Crystal, Space group, Functional, Bulk modulus [GPa], observed
hexagonal tantalum mononitride, P6₃/mmc, DFT-r2SCAN, 349, TaN (phase not stated): bulk modulus = 288 GPa